DFT results

1. intermetallic Hf$_2$Mn$_3$Fe (space group No. 166), +2% [0001] uniaxial strain: GGA-PBEsol density of states within about 0.2 eV of the Fermi level 0.954 states/eV per atom, spin polarisation near the Fermi level 0.09 %, largest spin moment on one atom 1.511 μB, energy relative to the unstrained cell 3.975 meV/atom, uniaxial stress, positive in tension 4.613 GPa